Simulation summary

Calculations on Mo2SiS6 (130) [Cmm2] with r2SCAN+rVV10 yield a surface energy per unit area of 0.84 J/m². When VN (Fm-3m) is measured, the work function is 2.75 eV (thermionic emission). Calculations on vanadium nitride (10-11) [P6_3/mmc] with DFT (r2SCAN) yield a work function Φ of 4.32 eV. Calculations on Zr7La8SrN16 [P1] with DFT (r2SCAN) yield an atomic volume of 15.1 Å^3/atom. With DFT (r2SCAN), we obtain for ordered In0.4375Ga0.0625Al0.5As [P-4] a computed band gap of 1.33 eV. Calculations on Hf2Ca3O7 (100) [Cmc2_1] with G0W0 from r2SCAN, with the vacuum from r2SCAN yield an IP (G0W0, most stable surface) of 6.26 eV and an electron affinity χ of the lowest-energy surface from G_0W_0 of -0.75 eV. With the study of a defect (r2SCAN+rVV10, against HSE06's band edges, with one trapped carrier's self-interaction removed), we obtain for the H interstitial in ordered MgBe3Te3.5Se0.5 [P-4m2] a defect formation enthalpy at mid-gap EF under the growth conditions most favourable to the defect of 1.02 eV. With DFT (r2SCAN), we obtain for HfZrFe4Si2 [P4/mmm] a modulus of rigidity of 132 GPa and an E of 330 GPa. Calculations on full-Heusler GaVFe2 (110) with r2SCAN+rVV10 yield a work function Φ of 4.84 eV. Calculations on In4PdRh3 [I4/mmm] with r2SCAN+rVV10 yield a computed band gap of 0.00 eV. Calculations on Al4Zn7Cd3Se15 [P1] with DFT (r2SCAN) yield an enthalpy of formation of -0.86 eV/atom. Calculations on BiSr4LiTe3 (112) [P4/nmm] with r2SCAN+rVV10 yield a surface energy per unit area of 0.56 J/m². With DFT (r2SCAN), we obtain for Mo4PdAu3C2 [P-3m1] an atomic volume of 14.5 Å^3/atom. Calculations on ordered MgCoSn0.5Ge0.5 [P4/nmm] with DFT (r2SCAN) yield a magnetization M of 0.00 μB per atom. Calculations on YNbRu2 [Fm-3m] with DFT (r2SCAN) yield a density of 9.19 g/cm^3, an E_hull (compound itself excluded from the hull) of 68 meV/atom, a cohesive energy of 6.09 eV/atom and a density of states at the Fermi level of 0.17 per eV per atom. Calculations on ordered CsMg0.7Zn0.3As [Pmm2] with r2SCAN+rVV10 yield an atomic volume of 32.8 Å^3/atom. Calculations on (NH4)3NaSn4F12 [P1] with DFT (r2SCAN) yield a bulk elastic modulus of 14 GPa. With DFT (r2SCAN), we obtain for VCu2I5 (20-1) [Cm] (slab: large) an energy of adsorption of CO (r²SCAN meta-GGA) of -0.72 eV. Calculations on Ti4Ge3Sb5 (201) [P-42m] with DFT (r2SCAN) yield a work function Φ of 4.40 eV. With DFT (r2SCAN), we obtain for the (10-1) surface of SrNdAlGeO6 [C2/c] (remark: 4f levels left out) a valence band maximum below the vacuum level of 6.50 eV. Calculations on beta-NaFeO2-type magnesium tin nitride with hybrid DFT (HSE06) yield an atomic volume of 13.8 Å^3/atom. Calculations on Al2Cu2Sr [I4/mmm] with DFT (r2SCAN) yield a spin polarization P of the electric current (P < 0 for minority spin) of 0.00 %, a smallest principal plasma frequency of 4.73 eV, a plasma frequency maximized over polarization directions of 6.50 eV, a resistivity × mean free path (ρλ) of 10.5 10⁻¹⁶ Ω m², a resistivity–mean free path product along the most favorable axis of 8.9 10⁻¹⁶ Ω m² and a highest ρλ among the transport axes of 16.6 10⁻¹⁶ Ω m². With r2SCAN+rVV10, we obtain for Ta2Cr2O11 [R-3m] a modulus of rigidity of 39 GPa and an E of 93 GPa. With r2SCAN+rVV10, we obtain for Y2SrTe4 [P2/m] a bulk elastic modulus of 35 GPa. With DFT (r2SCAN), we obtain for strontium chromate (112) [I4_1/a] (no spin) a surface energy per unit area of 0.51 J/m². With hybrid DFT (HSE06), we obtain for Sr2ScNbO6 [P21/c] a computed band gap of 4.63 eV. Calculations on TiBiLaO6 [P312] with r2SCAN+rVV10 yield a computed band gap of 2.29 eV. Calculations on the (0001) surface of HgAl4 [R-3m] with DFT (r2SCAN) yield a work function Φ of 4.00 eV. Calculations on perovskite RhSrO3 (100) [Pnma] with DFT (r2SCAN) yield a work function Φ of 5.17 eV. Calculations on MgSb2Te2 [R-3m] with r2SCAN+rVV10 yield an enthalpy of formation of -0.29 eV/atom. Calculations on lutetium hafnate [C2/m] with hybrid DFT (HSE06) yield an atomic volume of 12.3 Å^3/atom. Calculations on Hf26C [Im-3m] with DFT (r2SCAN) yield a density of 13.10 g/cm^3, an E_hull (compound itself excluded from the hull) of 310 meV/atom and a density of states at the Fermi level of 1.29 per eV per atom. Calculations on Al9Ru16Ta7 [Fm-3m] with DFT (r2SCAN) yield a density of 11.29 g/cm^3, an E_hull (compound itself excluded from the hull) of 9 meV/atom, a cohesive energy of 6.71 eV/atom and a density of states at the Fermi level of 0.34 per eV per atom.